Calculated properties

InGaZnO₄ in the amorphous state, Zn atom (bonded to 6 O; 2.59 Å from the defect) at interstitial H (charge +1; as a hydroxyl; nearest metals Ga at 2.6 Å, In at 2.6 Å, Zn at 2.6 Å, Zn at 2.9 Å and Ga at 3.2 Å); r2SCAN meta-GGA (remark: not checked against measurements; a learned potential made the glass; includes a lasting rearrangement of the glass; without the cell's charged background, about 0.2 eV higher per unit of positive charge; with the core hole its sign may differ); initial-state Zn 1s binding-energy shift (relative to its element's mean in the defect-free film) -0.80 eV; initial-state Zn 1s binding-energy shift (relative to the same atom without the defect) -0.23 eV
amorphous In-Ga-Zn oxide (In:Ga:Zn = 2:1:3), Zn atom (neighbours O at 1.91, 1.97 and 2.08 Å; H at 1.61 Å; nearest metal Zn at 3.03 Å; 1.61 Å from the defect) at an O vacancy holding one H (charge -1; as H on metal; the missing O was bonded to 2 In and 1 Zn; nearest metals Zn at 1.8 Å, In at 2.1 Å, In at 2.3 Å, In at 3.3 Å and In at 3.4 Å); r2SCAN meta-GGA (remark: not checked against measurements; a learned potential made the glass; metals trap two of the electrons, and in HSE06 such forms are almost never as stable as charge +1; includes a lasting rearrangement of the glass; without the cell's charged background, about 0.2 eV higher per unit of positive charge; with the core hole its sign may differ); initial-state Zn 1s binding-energy shift (relative to its element's mean in the defect-free film) 0.71 eV; initial-state Zn 1s binding-energy shift (relative to the same atom without the defect) 0.79 eV
amorphous In-Ga-Zn-O (In:Ga:Zn = 1:1:2), Zn atom (bonded to 4 O; 3.93 Å from the defect) at an O vacancy (charge 0; the missing O was bonded to 2 In and 2 Zn; nearest metals Zn at 1.7 Å, In at 1.7 Å, In at 2.3 Å, Zn at 3.0 Å and Ga at 3.5 Å); r2SCAN meta-GGA (remark: not checked against measurements; a learned potential made the glass; the structure isn't a minimum in HSE06; with the core hole its sign may differ); initial-state Zn 1s binding-energy shift (relative to its element's mean in the defect-free film) 0.28 eV; initial-state Zn 1s binding-energy shift (relative to the same atom without the defect) -0.08 eV
amorphous In-Zn mixed oxide with a molar In-to-Zn ratio of 1:5, Zn atom (bonded to 4 O; 2.71 Å from the defect) at interstitial H (charge -1; as a hydroxyl; nearest metals Zn at 2.4 Å, Zn at 2.5 Å, In at 2.6 Å, Zn at 2.7 Å and In at 2.9 Å); r2SCAN meta-GGA (remark: not checked against measurements; a learned potential made the glass; it may ionize in a larger cell; metals trap two of the electrons, and in HSE06 such forms are almost never as stable as charge +1; without the cell's charged background, about 0.2 eV higher per unit of positive charge; with the core hole its sign may differ); initial-state Zn 1s binding-energy shift (relative to its element's mean in the defect-free film) -0.19 eV; initial-state Zn 1s binding-energy shift (relative to the same atom without the defect) -0.01 eV
amorphous In-Ga-Zn-O (In:Ga:Zn = 5:1:6), Zn atom (bonded to 4 O; 3.56 Å from the defect) at an O vacancy holding two H (charge 0; as two H on metals; the missing O was bonded to 2 In and 1 Ga; nearest metals Ga at 1.8 Å, In at 2.1 Å, Zn at 3.0 Å, In at 3.2 Å and Zn at 3.4 Å); r2SCAN meta-GGA (remark: not checked against measurements; a learned potential made the glass; includes a lasting rearrangement of the glass; with the core hole its sign may differ); initial-state Zn 1s binding-energy shift (relative to its element's mean in the defect-free film) 0.24 eV; initial-state Zn 1s binding-energy shift (relative to the same atom without the defect) 0.03 eV
amorphous In-Ga-Zn-O (In:Ga:Zn = 1:1:4), Zn atom (bonded to 4 O; to 5 O without the defect; 3.81 Å from the defect) at interstitial H (charge -1; as a hydroxyl; nearest metals Zn at 2.5 Å, Zn at 2.6 Å, In at 2.7 Å, In at 2.8 Å and Zn at 2.9 Å); r2SCAN meta-GGA (remark: not checked against measurements; a learned potential made the glass; it may ionize in a larger cell; metals trap two of the electrons, and in HSE06 such forms are almost never as stable as charge +1; without the cell's charged background, about 0.2 eV higher per unit of positive charge; with the core hole its sign may differ); initial-state Zn 1s binding-energy shift (relative to its element's mean in the defect-free film) 0.15 eV; initial-state Zn 1s binding-energy shift (relative to the same atom without the defect) -0.01 eV
amorphous In-Zn oxide (In:Zn = 1:3), Zn atom (with a share of the trapped electrons; neighbours O at 1.98, 2.01 and 2.01 Å; nearest metal Zn at 2.45 Å; 2.57 Å from the defect) at interstitial H (charge -1; as a hydroxyl; nearest metals Zn at 2.3 Å, Zn at 2.5 Å, Zn at 2.6 Å, In at 2.7 Å and Zn at 3.0 Å); r2SCAN meta-GGA (remark: not checked against measurements; a learned potential made the glass; it may ionize in a larger cell; metals trap two of the electrons, and in HSE06 such forms are almost never as stable as charge +1; without the cell's charged background, about 0.2 eV higher per unit of positive charge; with the core hole its sign may differ); initial-state Zn 1s binding-energy shift (relative to its element's mean in the defect-free film) 0.34 eV; initial-state Zn 1s binding-energy shift (relative to the same atom without the defect) 0.37 eV
amorphous In-Ga-Zn-O (In:Ga:Zn = 2:1:1), Zn atom (bonded to 5 O; to 4 O without the defect; 3.11 Å from the defect) at an O vacancy (charge +2; the missing O was bonded to 1 In, 2 Ga and 1 Zn; nearest metals Ga at 2.1 Å, Ga at 2.2 Å, In at 2.7 Å, Ga at 3.0 Å and Zn at 3.1 Å); r2SCAN meta-GGA (remark: not checked against measurements; a learned potential made the glass; includes a lasting rearrangement of the glass; without the cell's charged background, about 0.2 eV higher per unit of positive charge; with the core hole its sign may differ); initial-state Zn 1s binding-energy shift (relative to its element's mean in the defect-free film) 0.18 eV; initial-state Zn 1s binding-energy shift (relative to the same atom without the defect) 0.11 eV
amorphous In-Ga-Zn oxide (In:Ga:Zn = 1:3:6), Zn atom (bonded to 5 O; 3.75 Å from the defect) at an O vacancy holding two H (charge +2; as one H on metal and a hydroxyl; the missing O was bonded to 1 Ga and 3 Zn; nearest metals Ga at 1.7 Å, Zn at 2.0 Å, Zn at 2.1 Å, Zn at 2.4 Å and Ga at 3.3 Å); r2SCAN meta-GGA (remark: not checked against measurements; a learned potential made the glass; includes a lasting rearrangement of the glass; without the cell's charged background, about 0.2 eV higher per unit of positive charge; with the core hole its sign may differ); initial-state Zn 1s binding-energy shift (relative to its element's mean in the defect-free film) -0.29 eV; initial-state Zn 1s binding-energy shift (relative to the same atom without the defect) 0.24 eV
amorphous In-Ga-Zn-O (In:Ga:Zn = 1:2:1), Zn atom (bonded to 5 O; 3.47 Å from the defect) at an O vacancy (charge +2; the missing O was bonded to 2 Ga and 1 Zn; nearest metals Zn at 2.2 Å, Ga at 2.3 Å, Ga at 2.6 Å, Zn at 3.3 Å and Zn at 3.5 Å); r2SCAN meta-GGA (remark: not checked against measurements; a learned potential made the glass; without the cell's charged background, about 0.2 eV higher per unit of positive charge; with the core hole its sign may differ); initial-state Zn 1s binding-energy shift (relative to its element's mean in the defect-free film) 0.29 eV; initial-state Zn 1s binding-energy shift (relative to the same atom without the defect) 0.47 eV